Simulation summary

Compound  Symmetry  Functional  Absolute difference in energy between parallel spins and the best other order by the RPA [meV per magnetic atom]
Fe9F31  P1  derived from the RPA on the spins' coupling (on r2SCAN+U's orbitals)  99